DFT results

* HfLi$_{2}$Pb$_{2}$Rh$_{2}$Ti (P-4m2, No. 115): PBEsol+SOC excess enthalpy over a mechanical mixture of F-43m LiHfRhPb and F-43m LiTiRhPb 2.647 meV atom⁻¹